Compound, Space group, Case, Functional, Remark, Magnetic moment [μ_B/atom]
SmSF, #129, pressure: 12 GPa, DFT (r2SCAN), -, 1.7
Cu2Au8Mn, #12, "+1.5% (100) biaxial strain, out-of-plane dimension fixed", DFT-PBEsol, -, 0.4
VPtS3Se, P3m1, spins alternating (0001) planes, rev-vdW-DF2, -, 0.0
Cu2NCl, #187, -, DFT-PBEsol, -, 0.2
Mn4PtNi5, C2/m, -, DFT (r2SCAN), -, 1.9
GaZnCo2Pt2Hf2, #115, pressure: 6 GPa, DFT (LDA), -, 0.0
BeMnSe2, #115, collinear up-up-down state, hybrid DFT (HSE06), -, 0.4
Mn3Ir, I4/mmm, -, SOGGA11, -, 0.0
Co6PtNi, C2/m, -1.2% uniaxial strain along [100], DFT-PBEsol, -, 1.4
Mn2Mg2S3Se, #12, -, HLE17, -, 0.0
Zn2Cu4MnMg, #123, -1.5% biaxial strain parallel to (100), DFT (r2SCAN), -, 0.0
ZnNi6Zr, #187, -, hybrid DFT (HSE06), -, 0.2
Co2BaSi, #194, -1.2% biaxial strain parallel to (0001), DFT (LDA), -, 0.2
CrBaF6, #225, same cell size and shape as SrCrF6, SCAN+rVV10, -, 0.2
NiPtFe6, #225, "+2.25% (110) biaxial strain, out-of-plane dimension fixed", DFT-PBEsol, doubtful, 2.1
PdCo2Fe, #156, -, DFT (r2SCAN), -, 1.8
D03 Mn3Si, -, -, DFT (LDA), doubtful: the cell isn't fully relaxed, 0.4
AlFe3Mn2, #123, same cell size and shape as Ti2Fe3Al, DFT (r2SCAN), -, 2.3
Ni9Co2Fe, #123, pressure: 4 GPa, optPBE-vdW, -, 0.9
Cu6Ni6Ag2Co, #42, pressure: 2 GPa, OFR2, -, 0.3
Ni3Co3Ru, #160, -, DFT (r2SCAN), -, 1.2
Cd3MnMg4S4Te4, #8, -, hybrid DFT (HSE06), -, 0.3
MnMgRb2F6, #225, "AFM, alternating (111) planes", TPSSh, -, 0.0
MnPd2In, Fm-3m, -, PBEsol+SOC, -, 1.0
MnH2, #139, pressure: 15 GPa, MS-B86bl, not the ground state, 0.0
PtCoMnHf, #47, +0.5% biaxial strain parallel to (001), DFT-PBEsol, -, 0.9
CuNi3, #25, -, HSEsol, -, 0.5
CoGaF6, #148, +1.5% strain applied along the [0001] axis, DFT-PBEsol, -, 0.5
Ni5PdFe2, #55, +0.5% biaxial strain parallel to (001), N12, -, 1.1
VWNb2O8, #65, -, hybrid DFT (HSE06), not the ground state, 0.1
CrZrSb, #62, +0.8% strain applied along the [010] axis, PBEsol+U, -, 0.0
MoSc2S, #166, -, DFT-PBEsol, -, 0.1